| Compound | Space group | Theory | Work function [eV] |
|---|---|---|---|
| (110)-oriented tetragonal Co<sub>2</sub>MnAs surface | I-4 | r2SCAN | 4.3 |